First-principles data

We ran PET-OMat-S (machine-learned potential) on RuPtW (P4/nmm, no. 129) and found that its ΔH_f is -0.06 eV atom⁻¹.
We ran r2SCAN+D4 on ordered Hg0.25Zn0.75S0.75Te0.25 (P3m1, no. 156) and found that its ΔH_f is -0.67 eV atom⁻¹.